First-principles data

Formula & Space group & Method & States at the Fermi level [per eV per atom] \\
\hline
PrMn$_{2}$Ge$_{2}$ & I4/mmm, #139 & r2SCAN & 0.45 \\